1. Ga4BAs5 in I-4m2, tetragonal, +2% uniaxial deformation along [100]: optB88-vdW theoretical band gap 0.27 eV
2. Zn4Mg3Se7 in R3m, rhombohedral: DFT-PBEsol bulk modulus 56 GPa
3. Ta2Ba2Se2OF2 in I4/mmm, tetragonal, using the Ba2V2Se2OF2 cell parameters: DFT-HSE06 theoretical band gap 0.00 eV
4. Ba3Ca in Fm-3m: DFT-r2SCAN volume 59.0 Å³ per atom
5. ordered In0.75Al0.25Sb0.5As0.5 in R3m, rhombohedral, ε_biax = -2.4% in the (0001) plane: DFT-r2SCAN volume 29.2 Å³ per atom
6. RuMo2 in Fd-3m, cubic: N12 density of states within about 0.4 eV of the Fermi level 0.764 states/eV per atom, highest zone-centre vibration of the computed cell 377.4 cm⁻¹
7. YSF in Pnma, orthorhombic, using the LaSF cell parameters: DFT-HSE06 theoretical smallest direct gap 4.083 eV
8. MgSnCl6 in R-3: DFT-r2SCAN lowest optical phonon at the zone centre (negative if imaginary) 95.19 cm⁻¹, mean electronic relative permittivity 3.433, long-wavelength refractive index (mean over directions) 1.853
9. Pd2Cl5F3 in Cm, monoclinic, -3.6% biaxial strain in (001), no Poisson relaxation: DFT-HSE06 (remark: doubtful) theoretical smallest direct gap 1.219 eV
10. MnLa2O4 in I4/mmm, tetragonal, at 16 gigapascals: HSE12 volume 13.1 Å³ per atom
11. NbMnSc2O7 in Cm, monoclinic: HISS largest spin moment on one atom 3.354 μB
12. ordered AgScSe0.5S0.5Te in P1, triclinic, using the Ag2In2SeSTe2 cell parameters: SevenNet-0 (machine-learned potential) lowest optical phonon at the zone centre (negative if imaginary) 28.18 cm⁻¹
13. VNbCN in P-6m2, hexagonal: DFT-PBEsol (remark: without LO-TO splitting) highest zone-center phonon 653 cm⁻¹
14. In3Al2P2Sb3 in R3m, +1.5% biaxial strain in the (0001) plane: GAM energy relative to the unstrained cell 3.926 meV/atom, mean in-plane stress, positive in tension 1.395 GPa
15. Cu2Ge3S2Se3 in R3m, rhombohedral, at 0.5 gigapascals: DFT-HSE06 volume 18.6 Å³ per atom
16. Lu3AlC2F4 in Cm: DFT-HSE06 theoretical smallest direct gap 2.393 eV
17. AlGaMgSeSTe2 in P1, triclinic, ε_biax = +1% in the (010) plane: DFT-r2SCAN lattice constant a 5.980 Å, lattice constant b 5.942 Å, lattice constant c 6.918 Å, density 4.042 g/cm³, mean distance to the nearest neighbour 2.432 Å, longest distance from Ga to its first shell of neighbours 2.621 Å
18. V4C3 in Cmmm, orthorhombic: GFN1-xTB (tight binding) lowest optical phonon at the zone centre (negative if imaginary) 150.2 cm⁻¹
19. Mg6SO3Se2 in P1, triclinic, at 3 gigapascals: PET-MAD-S 1.6 (machine-learned potential) volume 15.4 Å³ per atom
20. Al3NPAs in P3m1, trigonal: DFT-HSE06 theoretical band gap 0.16 eV
21. ordered Ga2Si0.5Ge1.5O7 in R-3m, rhombohedral: DFT-PBEsol electron effective mass 0.22 electron masses
22. AuNaICl in R3m, rhombohedral: WC hole mass (harmonic mean over directions) 1.209 m_e
23. Mg5S2Se3 in Imm2: SOGGA hole mass (harmonic mean over directions) 0.883 m_e
24. W3Ta3N4 in P4mm, tetragonal: r²SCAN+SOC formation energy -0.74 eV per atom
25. SnNi2Zr2 in Cmmm, orthorhombic, +1.5% biaxial strain in (010), no Poisson relaxation: SevenNet-l3i5 (machine-learned potential) lowest optical phonon at the zone centre (negative if imaginary) 57.87 cm⁻¹
26. ScInN2 in Pmmn: r²SCAN+rVV10 hole mass (harmonic mean over directions) 0.588 m_e
27. GaHfZr4 in P4/mmm, tetragonal: DFT-PBEsol volume 20.9 Å³ per atom
28. ordered Mg0.25Hg0.25Zn0.25Cd0.25Te in Cm, monoclinic, ε_biax = -3% in the (010) plane: GAM lowest optical phonon at the zone centre (negative if imaginary) 23.09 cm⁻¹
29. MgZn3Se2Te2 in P3m1: PBEsol0 theoretical band gap 2.23 eV
30. TiSrF6 in R-3m, rhombohedral, ε_biax = -1.5% in the (0001) plane: SOGGA lowest optical phonon at the zone centre (negative if imaginary) -59.09 cm⁻¹, mean electronic relative permittivity 2.720, long-wavelength refractive index (mean over directions) 1.649, birefringence (extraordinary less ordinary index) 0.041
31. monoclinic HfO2 in P21/c, at 2 GPa: PET-MAD-S 1.6 (machine-learned potential) mean lattice thermal conductivity at 300 K 13.26 W/(m K), mean lattice thermal conductivity at 300 K with a single isotope of each element 13.32 W/(m K); vs measured: HfO2 (monoclinic, P21/c) at ambient pressure: thermal conductivity = 1.14 W/(m K)
32. Zn3Ga4Ba in P4/mmm, tetragonal: DFT-r2SCAN formation energy -0.25 eV per atom